{"formula": "CaAu2", "sg": "I4/mmm, No. 139", "xc": "r²SCAN+rVV10", "net magnetization [μB per atom]": 0.00}
{"formula": "Mg3AlP3", "sg": "R3m, No. 160", "xc": "r2SCAN", "net magnetization [μB per atom]": 0.00}
{"formula": "ThSn2O4", "sg": "I4/mmm, No. 139", "xc": "vdW-DF-cx", "net magnetization [μB per atom]": 0.00}
{"formula": "Ag2TiO3", "sg": "C2/m, No. 12", "xc": "r²SCAN+rVV10", "net magnetization [μB per atom]": 0.00}
{"formula": "RbKS", "sg": "Pnma", "xc": "r²SCAN+rVV10", "net magnetization [μB per atom]": 0.00}
{"formula": "ThSnF8", "sg": "Pmm2, No. 25", "xc": "r²SCAN+rVV10", "net magnetization [μB per atom]": 0.00}
{"formula": "beta-Mg2SiO4", "xc": "r2SCAN", "net magnetization [μB per atom]": 0.00}
{"formula": "LuNi4Cd", "sg": "F-43m, No. 216", "xc": "r²SCAN+rVV10", "net magnetization [μB per atom]": 0.00}